We ran GGA-PBEsol on a 2D form of Pb3GeSSe2Te (+1.5% uniaxial strain along a shortest lattice vector) (remark: doubtful) and found that its ionization energy is 4.6 eV.

When tetragonal TaMoIr2 (space group #123) is calculated with MACE-MPA-0 (machine-learned potential), the shear modulus (Hill average) is 136.2 GPa, the Young's modulus (Hill average) is 356.0 GPa, the elastic constant C11 is 531.5 GPa, the elastic constant C12 is 158.2 GPa, the elastic constant C13 is 220.6 GPa and the elastic constant C33 is 504.9 GPa.